DFT results

Task: estimate the r²SCAN result for Ba2(O2)3 (C2/m).
Answer: shear modulus μ 17 GPa and Young's modulus E 47 GPa